Calculated properties

HfPdTe4 (P-3m1)
functional: PET-OMat-S (machine-learned potential)
shear modulus (Hill average): 12.83 GPa
Young's modulus (Hill average): 32.52 GPa
elastic constant C11: 68.82 GPa
elastic constant C12: 22.32 GPa
elastic constant C13: 12.13 GPa
elastic constant C33: 20.34 GPa

ZnBiP (I2_12_12_1)
functional: LDA
remark: without LO-TO splitting
highest zone-center phonon frequency: 339 cm⁻¹

SrTiPt2Ga (I-4m2)
functional: PET-MAD-S 1.6 (machine-learned potential)
remark: without LO-TO splitting
highest zone-center phonon frequency: 253 cm⁻¹

GaBAsSb (Cc)
functional: LDA
remark: doubtful: the gap is so narrow that the bands may be inverted
mean electron effective mass: 0.26 electron masses

SrHfNb2O8 (P-3m1)
functional: PBEsol+DMFT
largest lasting moment of a d shell in the paramagnet: 0.000 μB
largest instantaneous moment of a d shell: 1.399 μB

PdAl2 (Fm-3m)
functional: TM
density of states within about 0.4 eV of the Fermi level: 0.410 states/eV per atom

SrSnS2 (P21/m)
functional: PBEsol
bulk modulus: 46 GPa

MgTi4SnC2 (P-6m2)
functional: PET-OMat-S (machine-learned potential)
formation energy: -0.62 eV per atom

CdNbNi2 (P4/mmm), on the lattice of CdNbPt2
functional: HSE06
theoretical band gap: 0.00 eV

WNi3In2 (P4/mmm)
functional: PBEsol
elastic constant C33: 204.8 GPa
elastic constant C44: 92.06 GPa
Poisson's ratio (Hill average): 0.348
longitudinal speed of sound in a polycrystal: 4.669 km/s
transverse speed of sound in a polycrystal: 2.252 km/s
elastic Debye temperature: 311.4 K

K2CaH3F (Immm), -1% biaxial strain in the (001) plane
functional: PBEsol+D4
energy relative to the unstrained cell: 0.888 meV/atom
mean in-plane stress, positive in tension: -0.778 GPa

La2AlGaO6 (R-3)
functional: PBEsol
mean electronic relative permittivity: 4.890
long-wavelength refractive index (mean over directions): 2.211
birefringence (extraordinary less ordinary index): -0.040